compound, case, method, remark, ΔBE(In 3d) relative to the In mean in the defect-free film [eV]
non-crystalline In-Zn oxide of metal composition In:Zn = 1:2, "In atom (neighbours O at 2.14, 2.17, 2.19, 2.24, 2.25 and 2.36 Å; nearest metal In at 3.13 Å; 2.77 Å from the defect) at interstitial H (charge +1; as a hydroxyl; nearest metals Zn at 2.3 Å, Zn at 2.4 Å, In at 2.4 Å, Zn at 2.4 Å and In at 2.8 Å)", r2SCAN ΔSCF, "not checked against measurements; a learned potential made the glass; without the cell's charged background, about 0.2 eV higher per unit of positive charge", 0.33
amorphous InGaZnO4 (cooled at 270 K/ps), "In atom (with a share of the trapped electrons; neighbours O at 2.11, 2.18 and 2.23 Å; nearest metal In at 2.80 Å; 3.6 Å from the defect) at interstitial H (charge -1; as a hydroxyl; nearest metals Ga at 2.3 Å, Ga at 2.8 Å, In at 3.3 Å, In at 3.3 Å and In at 3.6 Å)", r2SCAN ΔSCF, "not checked against measurements; a learned potential made the glass; metals trap two of the electrons, and in HSE06 such forms are almost never as stable as charge +1; without the cell's charged background, about 0.2 eV higher per unit of positive charge", -0.57